Simulation summary

Ca$_2$MgO$_6$Pu [P2$_1$/c, No. 14] / r²SCAN+U / energy of formation -3.05 eV per atom
CuEuGdS$_3$ [Cmcm, No. 63] / r2SCAN meta-GGA / energy of formation -1.91 eV per atom
Ba$_2$NiZn$_4$ [I4/mmm, No. 139] / r2SCAN meta-GGA / energy of formation -0.14 eV per atom
Al$_2$NNb$_3$ [P4$_1$32, No. 213] / r2SCAN meta-GGA / energy of formation -0.80 eV per atom